DFT results

LAK on r2SCAN geometries run on reduced-density amorphous InGaZnO4 (ρ = 5.24 g cm⁻³), O atom (of a hydroxyl; neighbours Zn at 2.20 Å (which has 4 O), In at 2.21 Å (5 O), In at 2.26 Å (5 O); H at 0.975 Å; 0.97 Å from the defect) at interstitial H (charge +1; as a hydroxyl; nearest metals Zn at 2.6 Å, In at 2.6 Å, In at 2.7 Å, Zn at 2.9 Å and Zn at 3.1 Å) (remark: such values missed their lab check; a learned potential made the glass) finished: ¹⁷O C_Q = -6.10 MHz, electric field gradient asymmetry parameter = 0.43